| Crystal | Space group | Functional | Absorption of a small sphere in water (400 to 700 nm) [μm²/μm³] | Absorption of a small sphere in water (700 to 1350 nm) [μm²/μm³] |
|---|---|---|---|---|
| Y₆AlTe₅ | C2/m | r²SCAN+rVV10 | 18 | 14 |